DFT results

Crystal & System & Functional & Remark & Result \\
\hline
hydroxylated hexagonal La$_{2}$O$_{3}$(0001) surface with 10.0 OH/nm² & reaction O-H* + O-Zr(C5H5)(NMe2)2* → (O)2Zr(C5H5)(NMe2)* + HNMe2 (later ligand exchange; following O-H* + ZrCp(NMe2)3 → O-Zr(C5H5)(NMe2)2* + HNMe2; the grafted Zr is bonded to one O and one OH of the surface), 1.20 nm² supercell & r2SCAN+rVV10 & other bonds change too & q$_{B}$(reacting O, TS) -1.35 e; q$_{B}$(reacting H, TS) 0.53 e; q$_{B}$(reacting Zr, TS) 2.45 e; q$_{B}$(reacting N, TS) -1.21 e \\
(101) surface of α-cristobalite SiO$_{2}$ with 4.9 Q³ silanols per nm² & reaction Mg-O-H* + SiMe3(NMe2) → Mg-O-SiMe3* + HNMe2 (next cycle's ligand exchange; following O-H* + MgCp2 → O-Mg(C5H5)* + CpH and then O-Mg(C5H5)* + H2O → O-Mg(OH)* + CpH; the grafted Mg is bonded to two O and one OH of the surface), cell area 1.63 nm² & r2SCAN+rVV10 & the reference surface relaxed to a lower form; the saddle covers only part of the step; the starting fragment isn't quite the equation's; charges from the smooth valence density & net charge on the reacting O atom from Bader analysis of the transition state -1.49 e; net charge on the reacting H atom from Bader analysis of the transition state 0.46 e; net charge on the reacting Si atom from Bader analysis of the transition state 2.87 e; net charge on the reacting N atom from Bader analysis of the transition state -1.27 e \\
hydroxylated α-Al$_{2}$O$_{3}$ (0001) with a bridging OH density of 15.3 nm⁻² & reaction O-H* + B(NMe2)3 → O-B(NMe2)2* + HNMe2 (first ligand exchange), cell area 1.37 nm² & r2SCAN+rVV10 & charges from the smooth valence density & net charge on the reacting O atom from Bader analysis of the transition state -1.53 e; net charge on the reacting H atom from Bader analysis of the transition state 0.57 e; net charge on the reacting B atom from Bader analysis of the transition state 2.21 e; net charge on the reacting N atom from Bader analysis of the transition state -1.39 e \\